First-principles data

formula	system	method	remark	log10 of the uptake rate on TiN(100) over that on SiO2 (250 °C)	log10 of the uptake rate on TiN(100) over that on SiO2 (400 °C)	log10 of the uptake rate on TiN(100) over that on SiO2 (550 °C)
bare TiN(100) vs. a-SiO2, σ(OH) = 4.1 nm⁻²	initial uptake of MoCl5 after the inhibitor dichlorodimethylsilane (100 Pa; a full layer wherever it stays), P_prec = 10 Pa	transition-state theory on rev-vdW-DF2//r2SCAN+rVV10 (no better than guessing on published processes)	this method missed its lab check on sticking probabilities; first steps on ideal surfaces, not a film's selectivity; one patch of a glass that a learned potential made; the slab has a lower form; this approach missed its lab check on selectivity; uptake on SiO2 may be too low; uptake on TiN(100) may be too high	2.0	2.5	2.8